r2SCAN meta-GGA run on ordered V3Sn0.5Ge0.5 in Pm-3, zinc on the germanium site, 1/4 substitution finished: density of states within about 0.4 eV of the Fermi energy = 1.256 states/eV per atom
TASK run on ZrNb3N4 in P-6m2, neutral Zr-on-Nb antisite (site 1 of 2), 32-atom cell finished: density of states within about 0.4 eV of the Fermi energy = 0.242 states/eV per atom
HSE06 hybrid DFT run on Cd3HgSeTe3 in Cm, (010) facet, 4.5 Å thick layer finished: computed smallest direct gap = 2.479 eV
r2SCAN meta-GGA run on MnFe4Ni in Amm2 (remark: doubtful; without LO-TO splitting) finished: ω_max(Γ) = 335 cm^-1
r2SCAN+SOC run on La2InGe2 in P4/mbm, zirconium on the lanthanum site, 25% Zr doping finished: density of states within about 0.4 eV of the Fermi energy = 0.404 states/eV per atom
r2SCAN+rVV10+SOC run on YNiSn in P31m, indium on the tin site, 1/9 substitution finished: density of states within about 0.4 eV of the Fermi energy = 0.468 states/eV per atom
r2SCAN meta-GGA run on Pt2CuAl in Pmmm, neutral missing platinum atom, supercell size: 32 atoms finished: density of states within about 0.4 eV of the Fermi energy = 0.253 states/eV per atom
MACE-MPA-0 (machine-learned potential) run on Pb2CdSnTe4 in R3m finished: formation energy per atom = -0.4 eV/atom
DFT (PBEsol) run on ZrInN2 in P4/nmm finished: mean atomic volume = 12 Å³ per atom
r2SCAN+SOC run on CoPt2Al4 in R-3m, (0001) facet, 20.3 Å thick layer (remark: doubtful: the average over energy may be far from the value at the Fermi level itself, and can even change the other way) finished: density of states within about 0.2 eV of the Fermi energy = 0.159 states/eV per atom
PET-OMAD-S (machine-learned potential) run on PtAu3 in I4/mmm, (100) facet, 10.3 Å thick layer finished: γ_surf = 1.4 J/m2
rVV10 run on TaMoS2Se2 in P2/m, 2D slab, 2 ML finished: density of states within about 0.2 eV of the Fermi energy = 0.603 states/eV per atom
TM run on Ta3NbW2Ru2 in Pmm2, neutral niobium antisite on the tungsten site, supercell size: 32 atoms finished: density of states within about 0.4 eV of the Fermi energy = 0.556 states/eV per atom
PET-OMat-S (machine-learned potential) run on Cu2ZnSnS4 in I-42m, Pd substituting for Sn, 1 in 4 finished: ΔE_sub = 1.5 eV
r2SCAN-L run on ScAgSe2 in P212121, (001) facet, 19.6 Å thick layer finished: electron affinity χ = 4.7 eV
DFT-LDA run on TiPo in P63/mmc, manganese on the titanium site, 1/18 substitution (remark: doubtful: it includes the strain energy of another functional's geometry) finished: ΔE_sub = 1.1 eV
HSE06 hybrid DFT run on CaGa2As2O7 in R32 finished: computed maximum gap around the Fermi energy = 5.326 eV, computed occupied-unoccupied gap = 5.326 eV
r2SCAN meta-GGA run on Ta2W4Mo in R-3m, niobium on the tungsten site (next to 3 Mo, 4 Ta and 7 W), 1/16 substitution finished: ΔE_sub = 0.1 eV
r2SCAN meta-GGA run on InGa5P4As2 in C222, Zn substituting for Ga (site 1 of 3), 1 in 10 finished: a-axis lattice constant = 5.580 angstrom, cell length b = 16.90 angstrom, unit cell dimension c = 5.564 angstrom, average distance from the dopant site to its 4 nearest neighbors = 2.411 angstrom, ΔV_atom/V_atom = -0.279 %
HSE06 hybrid DFT run on LiVF6 in C2/m, oxygen on the fluorine site (site 2 of 2), 2.78% O doping (remark: doubtful) finished: computed maximum gap around the Fermi energy = 3.237 eV
r2SCAN meta-GGA run on Pd6NiIn5 in Immm, (001) facet, 19.4 Å thick layer finished: γ_surf = 0.8 J/m2
HSE06 hybrid DFT run on KNaPH in P3m1, (11-20) facet, 9.9 Å thick layer finished: electron affinity χ = 1.9 eV
r2SCAN meta-GGA run on Ti6RuCu5 in Cm, neutral hydrogen in an interstitial position, supercell size: 36 atoms finished: density of states within about 0.4 eV of the Fermi energy = 0.708 states/eV per atom
DFT (PBEsol) run on Sc3SnO in P4/mbm, (101) facet, 12.7 Å thick layer finished: WF = 3.0 eV
DFT (PBEsol) run on Nb6VPd in I4/mmm, (100) facet, 6.9 Å thick layer finished: γ_surf = 2.4 J/m2
r2SCAN meta-GGA run on Ga2Al3N2P3 in P1 finished: a-axis lattice constant = 3.560 angstrom, cell length b = 4.929 angstrom, unit cell dimension c = 9.576 angstrom
DFT (PBEsol) run on Zr6FeAs2 in P31m, Ge substituting for As, 1 in 6 finished: ΔE_sub = 0.8 eV
HSE06 hybrid DFT run on Y3Cu4Si4 in C2/m, zinc on the copper site, 1/12 substitution finished: ΔE_sub = 0.0 eV
HSE06 hybrid DFT run on HfTaNbC3 in P4mm, titanium on the tantalum site (site 2 of 2), 1/8 substitution finished: density of states within about 0.4 eV of the Fermi energy = 0.242 states/eV per atom
r2SCAN meta-GGA run on Pb2PdCl6 in P21/c, (001) surface, 12.1 Å film finished: electron affinity χ = 4.8 eV
HSE06 hybrid DFT run on CaNi4Ge6 in I-42m, (100) surface, 9.4 Å film finished: WF = 4.5 eV
r2SCANh run on β-magnesium molybdate, copper on the magnesium site (site 1 of 2), 1/4 substitution finished: computed occupied-unoccupied gap = 2.466 eV, total spin moment per cell = 1 Bohr magnetons, maximum site-projected spin moment = 0.779 Bohr magnetons